Computed values

Task: estimate the result of a mean-field microkinetic model on r2SCAN+rVV10//rev-vdW-DF2 (worse than guessing on published processes) for thermal ALD of CuAl2 on Al/Cu-terminated θ-CuAl2(101) from Cu(P(CH3)3)(acac), then Al(CH3)3 (doses: 10 Pa for 2 s then 100 Pa for 10 s, with 5 s purges, acac: acetylacetonate) (remark: this model missed its lab check; growth from the precursor alone may be false; the precursor already loosens a ligand as it lands; the model has no sink for the precursor's carbon, so any that stays limits growth; saturation is unsure, as dense layers rebuild the surface; the cycles deposit an excess of the co-reactant's metal, with solid C favoured; the co-reactant alone keeps depositing its own metal).
Answer: net GPC (Al, 400 °C) 65 atoms/nm² and net GPC (Cu, 400 °C) 0.00 atoms/nm²